Computed values

Compound & Space group & Case & Method & Result \\
\hline
copper indium gallium selenide Cu$_2$InGaSe$_4$ & I-4 & $\mathrm{Cd_{Ga}}$, site fraction 1/4 & PET-MAD-S 1.6+D3(BJ) (machine-learned potential) & substitution energy 0.41 eV \\
KNaSe & Pnma & (001) surface, 8.8 Å film & HSE06@PBE & ionization energy 3.98 eV \\